ZrHfO4 (space group No. 7), magnesium-yttrium pair (MgHf–YHf), an ordered alloy by hybrid DFT (HSE06) (remark: Mg_Hf–Y_Hf can rearrange into a lower defect; the host may rearrange around Mg_Hf(0)) → E_b for neutral pair from neutral constituents (positive means attraction) 1.21 eV